Simulation summary

compound & system & theory & remark & Fermi-referenced Mo 3d5/2 XPS binding energy calibrated to a single measured peak [eV] & Mo 3d5/2 binding energy shift relative to the substrate peak [eV] \\
\hline
Mo(110), with half a layer of O in threefold hollows (2×1) & surface Mo atom (bonded to O and 10 Mo, and to N of the adsorbate; 0.9 Å below the adsorbate-free surface's top heavy atom; one of 2 alike) beside reacted ZrCp(NMe2)3 (split into C9H17N2Zr (on Mo and O) and C2H6N (on Mo)), coverage 0.89 per nm² & RPBE ΔSCF on r²SCAN+rVV10 geometries & its lab check passed, but had no case like this; other products may be lower & 228.01 & 0.11 \\